DFT results

rVV10 predicts that HfSiCSn in No. 156 has a density of states within about 0.4 eV of the Fermi energy of 0.522 states/eV per atom.
LDA predicts that ordered Sr2Mo0.5W0.5CrO6 in No. 139 (remark: not the ground state) has a density of states within about 0.4 eV of the Fermi energy of 0.328 states/eV per atom, a spin polarization P close to the Fermi level of 28.13 % and a largest atomic spin magnetic moment of 2.083 μB.
AM05 predicts that ordered Ta0.5Nb0.5Co2 in No. 166 (+3% biaxial strain in the (0001) plane) has a density of states within about 0.4 eV of the Fermi energy of 1.532 states/eV per atom, a spin polarization P close to the Fermi level of -9.73 % and a largest atomic spin magnetic moment of 0.517 μB.
GGA-PBEsol gives BiPd in No. 36 (-0.8% biaxial strain in the (100) plane) a density of states within about 0.4 eV of the Fermi energy of 0.449 states/eV per atom, a strain energy of 0.691 meV atom⁻¹ and a mean in-plane stress σ_∥ (positive = tensile) of -0.639 GPa.
AM05 gives HfSi in Cmcm a density of states within about 0.4 eV of the Fermi energy of 0.372 states/eV per atom.
LDA predicts that Nb5Cu4Si4 in I4/m has a density of states within about 0.4 eV of the Fermi energy of 0.352 states/eV per atom.
revPBE predicts that GdSb in No. 139 has a density of states within about 0.4 eV of the Fermi energy of 0.165 states/eV per atom and a largest atomic spin magnetic moment of 7.136 μB.
rev-vdW-DF2 gives W2V2Se3Te5 in P3m1 (no spin) (remark: doubtful) a density of states within about 0.4 eV of the Fermi energy of 0.505 states/eV per atom.
LDA predicts that Ru3RhCo2Al6 in Cmmm (+1.6% biaxial strain in the (001) plane) has a density of states within about 0.4 eV of the Fermi energy of 0.644 states/eV per atom.
r2SCAN+rVV10 gives Ti3C2Si in No. 194 a density of states within about 0.4 eV of the Fermi energy of 0.300 states/eV per atom.
GGA-PBE predicts that Fe3CoPt3Ni5 in Pmm2 has a density of states within about 0.4 eV of the Fermi energy of 0.801 states/eV per atom, a spin polarization P close to the Fermi level of -51.23 % and a largest atomic spin magnetic moment of 3.031 μB.
r2SCAN+rVV10 predicts that ordered ZrS1.25Te0.75 in No. 6 has a density of states within about 0.4 eV of the Fermi energy of 0.139 states/eV per atom.